Simulation summary

According to r2SCAN meta-GGA, the rubidium niobium fluoride Rb3NbF6 (P-1, No. 2) has a separation of the two highest valence bands in the VBM spin channel of 0.00 eV.
At the r2SCAN+U level, the lithium barium plutonium oxide LiBa4Pu3O12 (C2/m, No. 12) shows a net magnetization of 0.15 μB per atom.
According to r2SCAN meta-GGA, the calcium palladium phosphide Ca3Pd4P4 (Pmmm, No. 47) has a formation energy from the elements of -1.06 eV atom⁻¹.
According to r2SCAN meta-GGA, the lanthanum indium germanide La12InGe5 (Immm, No. 71) has a Fermi-level DOS projected onto La 5d orbitals (per eV per La atom) of 0.98, a Fermi-level DOS projected onto La 4f orbitals (per eV per La atom) of 0.082, a Fermi-level DOS projected onto In 5s orbitals (per eV per In atom) of 0.007, a Fermi-level DOS projected onto In 5p orbitals (per eV per In atom) of 0.33, a Fermi-level DOS projected onto Ge 4s orbitals (per eV per Ge atom) of 0.013 and a Fermi-level DOS projected onto Ge 4p orbitals (per eV per Ge atom) of 0.15.
According to r2SCAN meta-GGA, Ti3Mn2Ga (P4/mmm) has a shortest Ti–Mn bond length of 2.51 Å and a shortest Ti–Ga bond length of 2.73 Å.
At the r2SCAN meta-GGA level, AsBaBiO6 (P312, No. 149) shows a formation energy relative to the convex hull of 106 meV/atom, a cohesive energy of 4.37 eV atom⁻¹, a density of 6.15 g cm⁻³ and a formation enthalpy with spin-orbit coupling of -1.629 eV atom⁻¹.
At the r2SCAN+rVV10 level, Ba2Ge2OSc2 (I4/mmm, No. 139) shows a 450 nm reflectance of 36 %, a 550 nm reflectance of 40 %, a 633 nm reflectance of 38 % and a 650 nm reflectance of 40 %.
At the r2SCAN meta-GGA level, intermetallic MgCu (Pm-3m, No. 221) (remark: metallic, and in good metals electrons carry most of the heat) shows a ratio of bulk to shear moduli (K/G) of 1.84, a compressional wave velocity of 5.25 km s⁻¹, a shear-wave speed c_s of 2.95 km s⁻¹, an average elastic wave velocity v_m of 3.28 km s⁻¹, a Debye temperature θ_D of 395 K and a κ_L,min of 1.0 W/(m·K).